Crystal & Symmetry & Theory & Remark & Highest zone-center phonon [cm⁻¹] \\
\hline
CaBe2Cl6 & C2/c & r2SCAN+rVV10 & without LO-TO splitting & 595 \\
kolbeckite (ScPO$_{4}$·2H$_{2}$O) & - & DFT-r2SCAN & without LO-TO splitting & 3555 \\